Computed values

Crystal, Space group, System, Method, Electron work function [eV]
Fe4Co5Ge, C2/m, (31-2) face, r2SCAN meta-GGA, 4.82
PdGeTe4, P2/m, (111) surface, r2SCAN+rVV10, 4.96
LaAuSb2, P4/nmm, (102) face, r2SCAN+rVV10, 3.91
Ti3Rh5, Pbam, (010) face, r2SCAN meta-GGA, 3.89